First-principles data

Crystal	Case	Functional	Remark	log10 of the equilibrium site occupancy (fraction of sites) by the intact molecule at 400 °C, neglecting reactions
hydroxylated m-HfO$_{2}$($\bar{1}$11) (2.3 terminal OH/nm², 2.3 bridging OH/nm²)	MoCl5 adsorbed on a full inhibitor layer of aniline (bound by aniline + OH* → C6H6N* + H2O; 4.6 per nm²), 10 Pa gas pressure, 1.31 nm² cell	transition-state theory on optB88-vdW//r²SCAN+rVV10	not checked against measurements; with estimated vibrations	-8.0